We ran r2SCAN meta-GGA on an O vacancy with added 2 F near the interface of SiO2 on the polar faces of 4H-SiC (0.7 Å into the amorphous SiO2 from interface 2, the C face, (000-1), of 4H-SiC against SiO2) (remark: one site in one model; not checked against measurements) and found that its binding energy (positive if bound) relative to 2 separate atoms of interstitial F 7.3 Å into the 4H-SiC (Fermi level at the VBM of 4H-SiC) is 8.80 eV and its binding energy (positive if bound) relative to 2 separate atoms of interstitial F 7.3 Å into the 4H-SiC (Fermi level at mid-gap of 4H-SiC) is 8.95 eV.